Calculations on trigonal TiHf2C2N (P3m1) with r²SCAN yield an a of 3.195 Å and a c of 7.801 Å.

With LDA, we obtain for hexagonal MnCoGe (P63/mmc) a net spin moment of 0.9 μB per atom. In the lab, MnCoGe (P63/mmc) shows a saturation moment per atom of 0.92 μB (Ni2In type, approximate).

With r²SCAN, we obtain for AuAlS2 (P2/c) a formation enthalpy of -0.8 eV/atom.

With r²SCAN+D3(BJ), we obtain for Cl(S) (site 3 of 4) in monoclinic NbWS2Se2 (Cm) (1 in 8) an a of 25.83 Å, a lattice parameter b of 3.309 Å, a c of 5.743 Å, a mean distance between the dopant and its 3 nearest neighbours of 2.512 Å and a relative variation of the volume per atom of -0.409 %.

With LDA, we obtain for a (001) film of AlSn4 (about 13 Å thick) a calculated band gap Eg of 0.0 eV.

With PET-OMat-S (machine-learned potential), we obtain for Al(Ta) (q = 0) (site 2 of 3) in trigonal Zr3Ta3Al2C4 (P3m1) (36-atom cell, from the pure elements) a defect formation energy of 1.9 eV.

Calculations on IrPd2AgO6 (R3) with GGA-PBEsol yield a K0 of 164 GPa.

With GGA-PBEsol, we obtain for Rb(Ba) in orthorhombic perovskite BaTiO3 (1 in 8) (remark: doubtful) a M_tot per cell of 0.384 Bohr magnetons and a highest spin magnetic moment among all atomic sites of 0.024 Bohr magnetons.

With r²SCAN+D3(BJ), we obtain for Mo4S5Te3 (Pm) a calculated max. energy gap near EF of 0.679 eV and a calculated HOMO-LUMO energy gap ΔEHL of 0.679 eV.

Calculations on Cu substituting for Pt (site 2 of 3) in Sr2Pt4Zn3Al (P-4m2) (25% Cu) with r²SCAN yield an electronic DOS in a window of about ±0.4 eV centered on the Fermi energy of 0.390 states/eV per atom.

Calculations on the (010) surface of VAu (P21/m) (4.1 Å film) with HSEsol+SOC yield an electronic DOS in a window of about ±0.2 eV centered on the Fermi energy of 0.401 states/eV per atom.

With GGA-PBEsol, we obtain for rhombohedral CaZnSbH (11-20) (R-3m) (10.8 Å film) an E_vac − E_CBM of 3.4 eV.

Calculations on Vac(Rh) (q = 0) in orthorhombic NbRhSi (Pnma) (24-atom cell, from the pure elements) with HSE (remark: doubtful: it includes the strain energy of another functional's geometry) yield a defect formation energy of 3.7 eV.

Calculations on Ga(Sn) in orthorhombic La2SnO5 (Pbam) (1 in 4) with r²SCAN yield an a of 6.585 Å, a lattice parameter b of 9.622 Å, a c of 3.402 Å, a mean distance between the dopant and its 6 nearest neighbours of 2.088 Å and a relative variation of the volume per atom of -1.124 %.

Calculations on a neutral F interstitial in Rb2PdF5 (P4/mmm) (32-atom cell, from the pure elements) with PET-MAD-S 1.6 (machine-learned potential) yield a defect formation energy of -1.2 eV.

Calculations on Co4CuAl5 (P4/mmm) with r²SCAN yield an electronic DOS in a window of about ±0.4 eV centered on the Fermi energy of 0.384 states/eV per atom.

With r²SCAN+SOC, we obtain for orthorhombic La2CuSn6 (0 1 0) (Amm2) (8.9 Å film) a work function Φ of 4.0 eV.

Calculations on monoclinic Au3GaSn (0 1 0) (P21/m) (4.2 Å film) with WC yield a work function Φ of 4.4 eV.

With vdW-DF3-opt1, we obtain for the (10-11) surface of Ta3In2Se6 (R32) (10.1 Å film) a work function Φ of 4.3 eV.

With LDA, we obtain for Mo(Al) in B2 RuAl (1 in 16) (remark: doubtful: it includes the strain energy of another functional's geometry) a substitution energy E_sub of 0.6 eV.

With HSE, we obtain for orthorhombic Ca3RhCu (0 0 1) (Pmmn) (12.9 Å film) a work function Φ of 3.1 eV.

Calculations on tetragonal TiFe2Al (P4/mmm) with AM05 (remark: doubtful: the average over energy may be far from the value at the Fermi level itself, and can even change the other way) yield a spin polarization near the Fermi level of -38.22 %.

With TM, we obtain for Vac(Zn) (q = 0) in monoclinic MgSn2ZnO4 (Pm) (32-atom cell, from the pure elements) (remark: doubtful: it includes the strain energy of another functional's geometry) a defect formation energy of 2.1 eV.

Calculations on Se(Pt) (q = 0) (site 2 of 2) in trigonal SnPt4Se10 (P-3m1) (45-atom cell, from the pure elements) with rev-vdW-DF2 (remark: doubtful: it includes the strain energy of another functional's geometry) yield a defect formation energy of 1.4 eV.